Q: What does DFT (r2SCAN) give for TlAgZnF6 [P-31c]?
A: The c<sub>V</sub>(298 K) is 0.408 J/g·K.

Q: What does r²SCAN+rVV10 give for Rb<sub>2</sub>PdSe<sub>2</sub> [Immm, #71]?
A: The c<sub>V</sub>(298 K) is 0.278 J/g·K.

Q: What does DFT (r2SCAN) give for BaPbSi<sub>2</sub>O<sub>6</sub> [Cmcm, #63]?
A: The c<sub>V</sub>(298 K) is 0.356 J/g·K.

Q: What does DFT (r2SCAN) give for BaSrAl<sub>4</sub>O<sub>8</sub> [Imm2, #44]?
A: The c<sub>V</sub>(298 K) is 0.530 J/g·K.

Q: What does DFT (r2SCAN) give for SrPdF4 [I4/mcm]?
A: The c<sub>V</sub>(298 K) is 0.481 J/g·K.

Q: What does DFT (r2SCAN) give for olivine-type lithium lutetium silicate?
A: The c<sub>V</sub>(298 K) is 0.452 J/g·K.

Q: What does r²SCAN+U give for cobalt antimonate (CoSb<sub>2</sub>O<sub>6</sub>) [P-31m, #162]?
A: The c<sub>V</sub>(298 K) is 0.410 J/g·K.

Task: estimate the DFT (r2SCAN) result for Bi<sub>2</sub>Ge<sub>3</sub>O<sub>9</sub> [P6<sub>3</sub>/m, #176].
Answer: c<sub>V</sub>(298 K) 0.337 J/g·K